With r²SCAN, we obtain for H_i near the interface of Si0.75Ge0.25 pseudomorphically grown on Si(001) (bonded to 2 Si (charge +1) or 1 Si (charge -1), 6.8 Å into Si from interface 1) (remark: one site in one model; shallow levels aren't counted) a most stable defect charge state with the Fermi energy at the valence-band maximum of Si0.75Ge0.25 of 1 e and a stable charge state at the CBM of Si0.75Ge0.25 of -1 e.
Calculations on interstitial H near the interface of SiO2 on Si0.75Ge0.25(001) strained to Si (8.3 Å into the Si0.75Ge0.25 from interface 1, bonded to 1 Ge + 1 Si at charge +1, bonded to 1 Si at charge -1) with HSE (remark: one site in one model; shallow levels aren't counted) yield a most stable defect charge state with the Fermi energy at the valence-band maximum of Si0.75Ge0.25 of 1 e and a stable charge state at the CBM of Si0.75Ge0.25 of -1 e.
With r²SCAN, we obtain for interstitially incorporated H close to where the HfO2/SiO2 stack meets a strained Si0.75Ge0.25(001) layer pseudomorphic to Si (0.4 Å from interface 4 on the Si0.75Ge0.25 side, bottom Si0.75Ge0.25(001) surface in contact with SiO2, bound to 2 Si in the +1 charge state and 1 Si in the -1 state) (remark: one site in one model; shallow levels aren't counted) a most stable defect charge state with the Fermi energy at the valence-band maximum of Si0.75Ge0.25 of 1 e and a stable charge state at the CBM of Si0.75Ge0.25 of -1 e.